amorphous InGaZnO4, O atom (bonded to 2 In, 1 Ga and 1 Zn; 2.76 Å from the defect) at interstitial H (charge -1; as H on metal; nearest metals Ga at 1.6 Å, Zn at 1.7 Å, In at 2.9 Å, Zn at 3.0 Å and Zn at 3.5 Å) by LAK on r2SCAN geometries (remark: such values missed their lab check; a learned potential made the glass; usually not the lowest form at this charge; includes a lasting rearrangement of the glass; the sign means little, as η is near 1) => C_Q(¹⁷O) -2.65 MHz